DFT results

the gas-phase dissociative ionization e⁻ + HfF2(NMe2) → HfF(NMe2)⁺ + F + 2 e⁻ was studied in ωB97M-V//ωB97X-D3(BJ) (remark: not checked against measurements), where its 0 K thermochemical threshold energy equals 13.28 eV.